{"formula": "amorphous HfO2 surface bearing 6.7 OH groups per nm²", "case": "reaction [C6H6N]* + ZrCl4 → Cl* + [C6H6N]ZrCl3 at a full inhibitor layer of aniline (bound by aniline + OH* → C6H6N* + H2O; 4.2 per nm²), 1.19 nm² supercell, gas pressure 10 Pa", "xc": "transition-state theory on HSE06-D3(BJ)//r2SCAN+rVV10", "remark": "not checked against measurements; one patch of a glass that a learned potential made; with estimated vibrations", "log10 of the net turnover frequency in s⁻¹ at 150 °C, neglecting competing reactions": -8.9, "log10 of the net turnover frequency in s⁻¹ at 250 °C, neglecting competing reactions": -7.4, "log10 of the net turnover frequency in s⁻¹ at 350 °C, neglecting competing reactions": -6.4}